formula & symmetry & system & functional & remark & result \\
\hline
α-aluminium & - & - & LDA & doubtful & mean Fermi velocity 14.51 10⁵ m/s \\
Al$_{3}$Ag & P4/mmm & - & PBEsol & doubtful & mean Fermi velocity 11.10 10⁵ m/s \\
SnZnTa$_{2}$ & Pmmm & +1.6% biaxial strain in the (001) plane & LDA & doubtful & mean Fermi velocity 4.361 10⁵ m/s \\
L12 Ga$_{3}$Lu & - & - & LDA & doubtful & mean Fermi velocity 6.866 10⁵ m/s \\
tungsten monocarbide (WC) & P6$_{3}$mc & on the lattice of WN & LDA & - & mean Fermi velocity 3.710 10⁵ m/s \\
Bi$_{2}$SnCa & P4/mmm & - & PBEsol & doubtful & mean Fermi velocity 7.887 10⁵ m/s \\
AlMo & Cmmm & +1.5% uniaxial strain along [100] & r2SCAN & doubtful & mean Fermi velocity 6.395 10⁵ m/s; energy relative to the unstrained cell 2.122 meV/atom \\
ordered Nb$_{0.5}$Ta$_{0.5}$Co & P4/mmm & - & PBE & - & mean Fermi velocity 3.144 10⁵ m/s; largest spin moment on one atom 1.429 μB; Drude plasma energy (mean over directions) 4.426 eV; Drude plasma energy (in the basal plane) 4.474 eV; Drude plasma energy (along c) 4.328 eV; resistivity times mean free path, ρλ (mean over directions) 12.35 10⁻¹⁶ Ω m² \\
zirconium(I) chloride (ZrCl) & R$\bar{3}$m & - & PBE+D3(BJ) & - & mean Fermi velocity 2.331 10⁵ m/s \\
Eu2HgIn & Fm-3m & - & PBE & - & mean Fermi velocity 2.166 10⁵ m/s; largest spin moment on one atom 6.567 μB \\
VTaN$_{2}$ & P4/mmm & - & revTPSS & doubtful & mean Fermi velocity 5.208 10⁵ m/s \\
Ni$_{2}$FeMn & I$\bar{4}$m2 & +3.6% biaxial strain in the (001) plane, other dimensions held & r2SCAN & not the ground state & mean Fermi velocity 4.686 10⁵ m/s; largest spin moment on one atom 3.653 μB \\